formula, system, theory, remark, decimal logarithm of the uptake-rate ratio O-covered Ru : SiO₂ at 150 °C, decimal logarithm of the uptake-rate ratio O-covered Ru : SiO₂ at 250 °C, decimal logarithm of the uptake-rate ratio O-covered Ru : SiO₂ at 350 °C
"Ru(0001)-(2×2)-O (0.25 ML, hcp hollows) vs. amorphous SiO₂ with 4.1 OH nm⁻²", "initial uptake of methoxo(methyl)bis(methylcyclopentadienyl)hafnium with no inhibitor, at 10 Pa precursor", transition-state theory on r²SCAN+rVV10 (no better than guessing on published processes), "this method missed its lab check on sticking probabilities; first steps on ideal surfaces, not a film's selectivity; one patch of a glass that a learned potential made; the reference surface relaxed to a lower form; the slab has a lower form; this approach missed its lab check on selectivity", 0.1, 0.8, 1.8